crystal	space group	system	functional	remark	result
IrMoO5	Amm2	+1.6% biaxial strain in the (001) plane, other dimensions held	DFT-PBEsol	doubtful	energy relative to the unstrained structure 11.31 meV/atom
MgZn5S4Te2	P3m1	+3% biaxial strain in the (0001) plane	PET-OMAD-S (machine-learned potential)	-	energy relative to the unstrained structure 13.62 meV/atom; half-trace of the in-plane stress tensor (compression negative) 3.066 GPa
ThRu₃Si₂	No. 191	+3% biaxial strain in the (11-20) plane	PET-OMat-S (machine-learned potential)	-	energy relative to the unstrained structure 30.21 meV/atom; half-trace of the in-plane stress tensor (compression negative) 8.919 GPa
CdGeS2	I4/mcm	+3.6% biaxial strain in the (001) plane	DFT-PBE	doubtful: it includes the strain energy of another functional's geometry	energy relative to the unstrained structure -11.04 meV/atom
MnP-type platinum silicide	-	-1.2% biaxial strain in the (001) plane	DFT-PBE	-	energy relative to the unstrained structure 3.858 meV/atom; half-trace of the in-plane stress tensor (compression negative) -3.327 GPa
In₅BN₄P₂	No. 156	+2% biaxial strain in the (0001) plane	SevenNet-0+D3(BJ) (machine-learned potential)	-	energy relative to the unstrained structure 5.100 meV/atom; half-trace of the in-plane stress tensor (compression negative) 2.439 GPa
cubic diamond (carbon)	-	-0.5% biaxial strain in the (111) plane	AIREBO (force field)	-	energy relative to the unstrained structure 1.258 meV/atom; half-trace of the in-plane stress tensor (compression negative) -7.268 GPa
V₂WMoS₈	No. 25	-1.5% biaxial strain in the (010) plane	PBE+D3(BJ)	-	energy relative to the unstrained structure 6.277 meV/atom; half-trace of the in-plane stress tensor (compression negative) -4.022 GPa
As2S3	-	sheet, +2% uniaxial strain in its plane, at right angles to a shortest lattice vector	PET-MAD-S 1.6 (machine-learned potential)	doubtful: it relaxed to a cell whose proportions differ from the given one's by over 8%	energy relative to the unstrained structure 1.471 meV/atom; σ_2D (uniaxial, tensile positive) 0.454 N/m
Al₆PAs₅	No. 6	-4.5% biaxial strain in the (001) plane	GFN1-xTB (tight binding)	-	energy relative to the unstrained structure 40.93 meV/atom; half-trace of the in-plane stress tensor (compression negative) -7.184 GPa
ordered Hg₀.₅Cd₀.₅Se	No. 156	+3% shear strain between [1-100] and [0001]	Stillinger-Weber (force field)	-	energy relative to the unstrained structure 1.743 meV/atom; shear stress τ 0.666 GPa
W3GeSi5	Imm2	+1.6% biaxial strain in the (001) plane	DFT-PBE	-	energy relative to the unstrained structure 10.22 meV/atom; half-trace of the in-plane stress tensor (compression negative) 7.256 GPa
TaNb₂N₃	No. 155	-3% biaxial strain in the (0001) plane, other dimensions held	PET-MAD-S 1.6 (machine-learned potential)	-	energy relative to the unstrained structure 44.02 meV/atom; half-trace of the in-plane stress tensor (compression negative) -22.86 GPa
lithium iron nitride	No. 72	+2.4% uniaxial strain along [010], other dimensions held	PET-OMat-S (machine-learned potential)	-	energy relative to the unstrained structure 3.422 meV/atom; axial stress under uniaxial loading (tensile positive) 4.936 GPa
Pb2ZrTiO6	Imm2	+2.25% shear strain between [001] and [010]	SevenNet-l3i5+D3(BJ) (machine-learned potential)	-	energy relative to the unstrained structure 0.776 meV/atom; shear stress τ 0.946 GPa
SnGeSi₂O₈	No. 65	+1.6% biaxial strain in the (001) plane, other dimensions held	rigid-ion Morse (force field)	-	energy relative to the unstrained structure 8.980 meV/atom; half-trace of the in-plane stress tensor (compression negative) 9.060 GPa
Ti₂NbCN₂	No. 164	-3% biaxial strain in the (0001) plane	DFT-PBEsol	-	energy relative to the unstrained structure 30.12 meV/atom; half-trace of the in-plane stress tensor (compression negative) -16.50 GPa
cubic BaTiO3	Pm-3m	-1.2% biaxial strain in the (111) plane	rSCAN	-	energy relative to the unstrained structure 5.247 meV/atom; half-trace of the in-plane stress tensor (compression negative) -5.174 GPa
NiCu₇	No. 12	+1.2% biaxial strain in the (001) plane	GFN1-xTB (tight binding)	-	energy relative to the unstrained structure 1.514 meV/atom; half-trace of the in-plane stress tensor (compression negative) 1.110 GPa
ordered W₀.₅Mo₀.₅	No. 38	+0.75% uniaxial strain along [010]	PET-OMat-S (machine-learned potential)	-	energy relative to the unstrained structure 0.982 meV/atom; axial stress under uniaxial loading (tensile positive) 2.702 GPa
perovskite KTO	-	+1.6% biaxial strain in the (001) plane	MACE-MPA-0 (machine-learned potential)	-	energy relative to the unstrained structure 8.323 meV/atom; half-trace of the in-plane stress tensor (compression negative) 6.157 GPa
Y₃Pt₂Ga₉	No. 71	+1% biaxial strain in the (100) plane, other dimensions held	PET-MAD-S 1.6 (machine-learned potential)	-	energy relative to the unstrained structure 2.302 meV/atom; half-trace of the in-plane stress tensor (compression negative) 1.959 GPa
magnesium metastannate	No. 161	-2% uniaxial strain along [0001]	PET-OMat-S (machine-learned potential)	-	energy relative to the unstrained structure 2.808 meV/atom; axial stress under uniaxial loading (tensile positive) -4.002 GPa
VTiCN	No. 160	+2% uniaxial strain along [1-100]	GFN1-xTB (tight binding)	-	energy relative to the unstrained structure 3.546 meV/atom; axial stress under uniaxial loading (tensile positive) 5.828 GPa